DFT-PBEsol predicts that Ir3Sn7 (space group Im-3m) has a density of states within about 0.4 eV of the Fermi level of 0.289 states/eV per atom.